DFT results

1. O vacancy with 2 added H atoms near the amorphous Al₂O₃/amorphous InGaZn₄O₇ interface, at a depth of 0.2 Å in amorphous InGaZn₄O₇ from interface 2: HSE (remark: one site in one model; shallow levels aren't counted; the passivant doesn't stay bonded at the defect; includes a wider rearrangement of the stack) stable charge state at the VBM of amorphous InGaZn₄O₇ 4 e, stable charge state at the CBM of amorphous InGaZn₄O₇ 2 e
2. monoclinic (P21/c) Hf0.5Zr0.5O2 with Cd on 3.12% of the cation sites and compensating vacancies on 1.56% of the O sites, stress-free, one quasi-random Zr16Hf15CdO63 cell: r²SCAN (remark: not checked against measurements) relative energy with respect to the ferroelectric Pca2_1 phase -52.7 meV per formula unit
3. decomposition of adsorbed SiF₂(CH₃)₂ to adsorbed SiF₂CH₃ and adsorbed CH₃ on the Ru(0001) surface: RPBE//rev-vdW-DF2 (remark: the reactant is unbound in this method, so this means little) reaction barrier measured from the adsorbed reactant 1.46 eV
4. amorphous Ga2O3, Ga atom (bonded to 6 O; to 5 O without the defect; 3.71 Å from the defect) at an O vacancy holding one H (charge +1; as H on metal; the missing O was bonded to 3 Ga; nearest metals Ga at 1.9 Å, Ga at 2.2 Å, Ga at 2.3 Å, Ga at 3.3 Å and Ga at 3.7 Å): HSE06 on r2SCAN geometries (remark: such values missed their lab check; a learned potential made the glass) gallium-71 quadrupolar coupling C_Q 13.6 MHz
5. MoSi₂ (I4/mmm), Sb_Si at the (110) stacking fault, fault vector 1/4[11̄1]: r²SCAN Bader charge of Sb at the site nearest the fault plane -0.05 e, distance between antimony and its closest atom, for Sb on the site nearest the fault plane 2.643 Å, Bader charge of Sb far from the fault -0.04 e, shortest interatomic distance to Sb at a site far from the fault 2.641 Å, defect relaxation volume away from the fault, in the bulk-like region 9.5 Å3
6. free pair of neutral tellurium and lanthanum atoms, lowest electronic state found, classical scattering, repulsive part of the potential, vs. center-of-mass energy: scalar-relativistic ωB97M-V (remark: not checked against measurements) cross section for momentum transfer at an energy of 100 eV 6.44 Å², cross section for momentum transfer at an energy of 300 eV 3.96 Å², cross section for momentum transfer at an energy of 1000 eV 2.16 Å², cross section for momentum transfer at an energy of 3000 eV 1.14 Å²
7. gas-phase ion-pair formation e⁻ + Ni(CO)2(thf) → Ni(CO)2⁻ + THF⁺ + e⁻, thf: tetrahydrofuran: PBE0-D3(BJ)//ωB97X-D3(BJ) (remark: not checked against measurements; the double hybrid and the other functionals disagree) thermochemical threshold at 0 K 9.12 eV
8. β-Si3N4(0001) with 6.0 NH2 and 6.0 NH per nm², etch step (*N)2(*NH)SiBr + HF(g) → (*N)2SiBrF···*NH2 (HF adding across the Si-N back bond (to *NH)), 1.50 nm² cell: RPBE//r2SCAN+rVV10 (remark: not checked against measurements; other bonds change too; the product isn't quite the equation's) reaction energy from separated reactants to product -0.59 eV
9. wurtzite-structure BeO with 16.7% of its cation sites occupied by Mg, relaxed lattice parameters and positions (zero stress), one Be₄₀Mg₈O₄₈ SQS, no configurational averaging: LDA (remark: not checked against measurements) open-circuit LA velocity along c, vL^D 11.05 km s⁻¹
10. amorphous In-Ga-O with In:Ga = 3:1, O atom (bonded to 4 In; 3.71 Å from the defect) at an O vacancy (charge +2; the missing O was bonded to 4 In; nearest metals In at 2.4 Å, In at 2.5 Å, In at 2.6 Å, In at 3.1 Å and In at 3.2 Å): r²SCAN (remark: not checked against measurements; a learned potential made the glass; includes a lasting rearrangement of the glass; without the cell's charged background, about 0.2 eV higher per unit of positive charge; with the core hole its sign may differ) O 1s BE shift (initial state only) vs. mean O BE of the defect-free film -0.07 eV, initial-state O 1s core-level binding energy shift relative to the same atom in the defect-free structure -0.42 eV
11. SiF₃CH₃ adspecies on the Si termination of TaSi₂(101̄2): optB88-vdW//rev-vdW-DF2 (remark: the same calculation in rev-vdW-DF2 missed its lab check) adsorption energy ΔE_ads (exothermic negative) -0.40 eV, formation energy relative to CH₄(g), SiH₄(g), HF(g) and H₂(g) -4.43 eV
12. gas-phase reaction InH2(vinyl) → InH2 + vinyl: ωB97M(2)//PBE0-D3(BJ) (remark: not checked against measurements) DH_298 (bond dissociation enthalpy) 309.4 kJ mol⁻¹
13. amorphous InGaZnO_x (In/Ga/Zn molar ratio 1/2/1), Ga atom (with a share of the trapped electrons; neighbours O at 1.88, 1.92 and 2.06 Å; nearest metal Ga at 2.61 Å; 1.63 Å from the defect) at an O vacancy (charge 0; the missing O was bonded to 3 Ga; nearest metals Ga at 1.6 Å, Ga at 1.8 Å, Ga at 2.4 Å, Zn at 2.7 Å and Ga at 3.5 Å): r²SCAN (remark: not checked against measurements; a learned potential made the glass; with the core hole its sign may differ) Ga 1s BE shift (initial state only) vs. mean Ga BE of the defect-free film 0.43 eV, initial-state Ga 1s core-level binding energy shift relative to the same atom in the defect-free structure 0.37 eV
14. free pair of neutral argon and manganese atoms, lowest-energy electronic solution found: scalar-relativistic r2SCAN energy of the second-lowest electron configuration found relative to the lowest at r = 2.2 Å 0.95 eV
15. amorphous InGaZnO4, In atom (bonded to 6 O; 2.91 Å from the defect) at interstitial H (charge +1; as a hydroxyl; nearest metals Zn at 2.2 Å, Ga at 2.4 Å, In at 2.7 Å, Ga at 2.8 Å and In at 2.9 Å): LAK on r2SCAN geometries (remark: such values missed their lab check, which had only other elements; a learned potential made the glass) QCC C_Q for In-115 150 MHz
16. Q³ α-cristobalite SiO₂(101) surface (4.9 SiOH nm⁻²), gain peak (mostly the antisymmetric deformation of CH3 bonded to N) in the infrared difference spectrum (after less before, reacting groups only, field normal to the surface, 20 cm-1 line width) of the step O-H* + Hf(NEtMe)4 → O-Hf(NEtMe)3* + HNEtMe, A_cell = 1.6 nm²: r2SCAN+rVV10 (remark: not checked against measurements; the product may have lower forms) increase in IIR per cell, reported as one line of the same peak amplitude 9.6 km/mol